Computed values

Formula, Space group, Case, Theory, Result
La₆CN₂(110) surface, #2, d_slab = 6.2 Å, HSE06 hybrid DFT, electronic DOS in a window of about ±0.2 eV centered on the Fermi energy 0.733 states/eV per atom
AlZn₂Cu(100) surface, #59, d_slab = 4.3 Å, HISS, electronic DOS in a window of about ±0.2 eV centered on the Fermi energy 0.303 states/eV per atom
SnAgNi₂, -, "thin film exposing the (100) face, t_film ≈ 9 Å, surface ∥ parent {0001}_hex, Ge replacing the outermost Sn", DFT (PBEsol), electronic DOS in a window of about ±0.2 eV centered on the Fermi energy 0.676 states/eV per atom
InRh₂Ba(112̄0) surface, #166, d_slab = 11.5 Å, optB86b-vdW, electronic DOS in a window of about ±0.2 eV centered on the Fermi energy 0.681 states/eV per atom
TiAl12, Im-3, "(001) surface, 3.8 Å film", DFT (PBEsol), electronic DOS in a window of about ±0.2 eV centered on the Fermi energy 0.782 states/eV per atom
Y5ScCu4, P4/mmm, -, HSE06 hybrid DFT, electronic DOS in a window of about ±0.2 eV centered on the Fermi energy 0.676 states/eV per atom
Ru₄VZr₅(101) surface, #123, d_slab = 12.7 Å, HSE06 hybrid DFT, electronic DOS in a window of about ±0.2 eV centered on the Fermi energy 0.283 states/eV per atom; maximum local spin moment 2.706 μB
CoPt2Pd2, I4/mmm, "(110) surface, 3.8 Å film", DFT (PBEsol), electronic DOS in a window of about ±0.2 eV centered on the Fermi energy 1.505 states/eV per atom; electron spin polarization in an energy window around EF -29.37 %; maximum local spin moment 2.134 μB
AuNb₈(110) surface, #139, d_slab = 6.8 Å, HISS, electronic DOS in a window of about ±0.2 eV centered on the Fermi energy 0.827 states/eV per atom
TaTi₂Sb(110) surface, #123, d_slab = 9.7 Å, DFT (PBEsol), electronic DOS in a window of about ±0.2 eV centered on the Fermi energy 0.901 states/eV per atom
Ti2PtAgAl2, P-6m2, "(11-20) surface, 6.6 Å film", HSE03, electronic DOS in a window of about ±0.2 eV centered on the Fermi energy 0.763 states/eV per atom
Zr2Fe3Si, P63/mmc, "(10-10) surface, 12.8 Å film", DFT (PBEsol), electronic DOS in a window of about ±0.2 eV centered on the Fermi energy 0.769 states/eV per atom; electron spin polarization in an energy window around EF -16.47 %; maximum local spin moment 2.135 μB